Calculated properties

According to DFT (r2SCAN), orthorhombic VNiB in No. 62 has a calculated band gap of 0.00 eV.
At the hybrid DFT (HSE06) level, monoclinic Cu2SnSe2S in No. 9 shows a calculated band gap of 0.30 eV.
According to hybrid DFT (HSE06), larsenite (PbZnSiO4) has a calculated band gap of 4.28 eV.
At the GW (G0W0@r2SCAN) level, DySeF in Pnma (start: r²SCAN) (remark: 4f levels left out) shows a calculated band gap of 4.77 eV.
At the DFT-PBEsol level, hexagonal Ti2CSb in No. 194 shows a calculated band gap of 0.00 eV.
In experiments on PbBi2Nb2O9 (Cmc21), the optical gap is 2.88 eV. At the r2SCAN+rVV10 level, paraelectric lead bismuth niobate shows a calculated band gap of 1.65 eV.
At the hybrid DFT (HSE06) level, monoclinic Pb4SBr6 in No. 8 shows a calculated band gap of 2.87 eV.
According to r2SCANh, cubic Mg16S15Cl in No. 217 has a calculated band gap of 0.00 eV.